Simulation summary

compound & space group & case & method & remark & E$_{vac}$ − E$_{VBM}$ [eV] \\
\hline
monoclinic BrCaI$_{2}$K & P2$_{1}$/m, No. 11 & (010) surface, 9.2 Å film & GGA-PBEsol & - & 6.09 \\
Pt$_{3}$S$_{5}$Se & - & 2D slab & r²SCAN & doubtful & 6.34 \\
tetragonal ZrMoO$_{4}$ (zirconium molybdenum oxide) & I4$_{1}$/amd, No. 141 & (110) surface, 7.0 Å film & HSE & - & 4.70 \\
tetragonal FH$_{5}$Rb$_{2}$Si & I4mm, No. 107 & (100) surface, 5.7 Å film & GGA-PBEsol & - & 4.28 \\
Mo$_{3}$S$_{9}$SeW$_{2}$ & - & neutral Se antisite on the S site (SeS) (site 1 of 9) in a sheet, 30-atom cell & HSE & doubtful & 6.02 \\
cubic SrAgBi intermetallic & F$\bar{4}$3m, No. 216 & (110) surface, 12.5 Å film & r²SCAN & - & 3.65 \\
InAl3N2As2 & P3m1 & (11-20) surface, 3.6 Å film & r²SCAN & - & 5.76 \\
monoclinic AsGa$_{3}$In$_{2}$P$_{4}$ & Cm, No. 8 & (010) surface, 4.0 Å film & HSE & - & 5.87 \\